Calculated properties

Compound, Space group, System, Theory, Remark, Result
NbVIr2O8, "Immm, #71", -, HSE, doubtful, V/N 11 Å³ per atom
ordered Sn0.125Ge0.125Si0.75, "Pmm2, #25", -, GGA-PBEsol, -, calculated minimum vertical band gap 0.244 eV
LaAgGa2Al, "Imm2, #44", -, SevenNet-l3i5 (machine-learned potential), -, formation energy -0.5 eV atom⁻¹
V2CoC, R3m, on the lattice of V2IrC, r²SCAN, doubtful, lowest optical phonon frequency at Γ (imaginary shown as negative) 77.38 1/cm
Ti2Nb2C3, "I4/mmm, #139", in the Ti2W2C3 lattice, GGA-PBEsol, -, ab-plane electron-phonon resistivity at 300 K 21.70 uOhm cm; c-axis ρe-ph at 300 K 35.70 uOhm cm; electron-phonon coupling constant λ 0.471; mean free path le of conduction electrons at 300 K 4.499 nm
VCr2, "I4/mmm, #139", -, SCAN+rVV10, -, formation energy 0.1 eV atom⁻¹
Hg4BeS4Te, "Imm2, #44", -, optB86b-vdW, -, average DOS within approximately ±0.2 eV of the Fermi level 0.097 states/eV per atom
Be2SnSiAs4, "I-4, #82", -, vdW-DF-cx, -, calculated band gap 0.6 eV
BaCaSeS, "P1, #1", -, GGA-PBEsol, -, ⟨ε∞⟩ 5.521; mean long-wavelength refractive index 2.350
La2Ni8SiGe, "Immm, #71", -, r²SCAN, -, lowest optical phonon frequency at Γ (imaginary shown as negative) 73.57 1/cm
CaTiB4, "P6/mmm, #191", -, r²SCAN-L, -, formation energy -0.6 eV atom⁻¹
ordered Hg0.5Zn0.5Se, "I-42d, #122", -, r²SCAN, -, harmonic average of the effective mass of holes over crystal directions 0.141 m₀; largest normal-mode wavenumber at the simulation cell's Brillouin-zone center 215.2 1/cm
L21 TiCu2Al, -, uniaxial [110] strain of +1.5%, HSE, without LO-TO splitting, highest Γ-point phonon frequency 301 1/cm
MgTl2SiSe4, "I-42m, #121", biaxially strained by +2% in the (001) plane, HSE, -, calculated band gap 1.2 eV
PtSe2 (platinum(IV) selenide), "Fd-3m, #227", -, GGA-PBEsol, -, Hill-averaged shear modulus GH 20.65 GPa; aggregate Young's modulus Y (VRH) 53.47 GPa; second-order elastic constant C11 60.04 GPa; second-order elastic constant C12 35.11 GPa; second-order elastic constant C44 28.96 GPa
MgCd2Zn3Te6, "Cm, #8", -, HSE, -, formation energy -0.7 eV atom⁻¹
CaGaAlS4, "Cmcm, #63", -, DFT-LDA, -, formation energy -1.3 eV atom⁻¹
Ca3MgCu2, "P4/mmm, #123", biaxially strained by -0.5% in the (100) plane, DFT-LDA, -, V/N 23 Å³ per atom
Hg3Zn5S7Se, "P3m1, #156", -, GGA-PBEsol, -, harmonic average of the effective mass of holes over crystal directions 0.230 m₀; Hill-averaged shear modulus GH 24.16 GPa; aggregate Young's modulus Y (VRH) 64.77 GPa; second-order elastic constant C11 96.24 GPa; second-order elastic constant C12 51.06 GPa
MgTi, "P-6m2, #187", -, TM, -, average DOS within approximately ±0.2 eV of the Fermi level 0.758 states/eV per atom
Hf2SiP3, P-4m2, -, GGA-PBEsol, doubtful, ρ(300 K) 24 uOhm cm
TaPd, P4/nmm, "+1.6% uniaxial strain along [100], other dimensions held", SevenNet-0 (machine-learned potential), -, lowest optical phonon frequency at Γ (imaginary shown as negative) 82.62 1/cm
Sc4CB, "P2/m, #10", -, optB86b-vdW, doubtful: it includes the strain energy of another functional's geometry, formation energy -0.3 eV atom⁻¹
K5AuBr4, "C2/m, #12", -, r²SCAN, -, V/N 36 Å³ per atom
NaLuBi2O6, "R3, #146", -, HISS, -, calculated minimum vertical band gap 2.213 eV
Sr2Co6AlGa3, "P-6m2, #187", -, GGA-PBEsol, -, formation energy -0.1 eV atom⁻¹
InP (indium monophosphide), "P4_2/mnm, #136", -, PBEsol+SOC, doubtful: it includes the strain energy of another functional's geometry, energy relative to zinc blende 68.94 meV/atom
InGa2Al3As6, "P3m1, #156", biaxially strained by +3% in the (0001) plane, GFN1-xTB (tight binding), without LO-TO splitting, highest Γ-point phonon frequency 343 1/cm
BaLaAg2Sn2, "P-3m1, #164", -, MACE-MPA-0 (machine-learned potential), -, Hill-averaged shear modulus GH 22.73 GPa; aggregate Young's modulus Y (VRH) 56.71 GPa; second-order elastic constant C11 86.20 GPa; second-order elastic constant C12 26.63 GPa; second-order elastic constant C13 23.37 GPa; second-order elastic constant C33 40.86 GPa
N2H8AtCl, "F-43m, #216", -, HSE, doubtful: it includes the strain energy of another functional's geometry, enthalpy of mixing ΔH_mix from the P-43m end members NH4At and NH4Cl 24.62 meV/atom
HfCu2, "P6/mmm, #191", "biaxially strained by +2.25% in the (0001) plane, cell otherwise fixed", SG4, -, lowest optical phonon frequency at Γ (imaginary shown as negative) 112.1 1/cm
Cu2CdGeSe2S2, "P1, #1", -, LAK, doubtful: it includes the strain energy of another functional's geometry, enthalpy of mixing ΔH_mix from the I-4 end members Cu2CdGeSe4 and Cu2CdGeS4 5.218 meV/atom